DFT results

## amorphous InGaZnO4 quenched at 3 K/ps, Ga atom (bonded to 4 O; 3.67 Å from the defect) at interstitial H (charge +1; as a hydroxyl; nearest metals In at 2.5 Å, In at 2.7 Å, In at 2.7 Å, Zn at 2.7 Å and Ga at 2.7 Å)
r2SCAN results
remark: such values missed their lab check; a learned potential made the glass
C_Q (e²qQ/h) of ⁷¹Ga: 26.9 MHz
EFG asymmetry parameter η: 0.38

## amorphous Ga2O3, Ga atom (neighbours O at 1.89, 1.96, 2.04 and 2.07 Å; H at 1.52 Å; nearest metal Ga at 2.86 Å; 1.52 Å from the defect) at interstitial H (charge -1; as H on metal; nearest metals Ga at 1.5 Å, Ga at 2.9 Å, Ga at 2.9 Å, Ga at 3.0 Å and Ga at 3.3 Å)
HSE06 on r2SCAN geometries results
remark: such values missed their lab check; a learned potential made the glass; usually not the lowest form at this charge
C_Q (e²qQ/h) of ⁷¹Ga: -47.0 MHz
EFG asymmetry parameter η: 0.41

## non-crystalline In–Ga–Zn oxide with [In]:[Ga]:[Zn] = 1:3:2, Ga atom (bonded to 4 O; 3.96 Å from the defect) at an O vacancy holding one H (charge -1; as H on metal; the missing O was bonded to 2 In, 1 Ga and 1 Zn; nearest metals Ga at 1.8 Å, In at 1.9 Å, Zn at 2.6 Å, In at 3.0 Å and Ga at 3.6 Å)
r2SCAN results
remark: such values missed their lab check; a learned potential made the glass; it may ionize in a larger cell; metals trap two of the electrons, and in HSE06 such forms are almost never as stable as charge +1
C_Q (e²qQ/h) of ⁷¹Ga: -20.5 MHz
EFG asymmetry parameter η: 0.84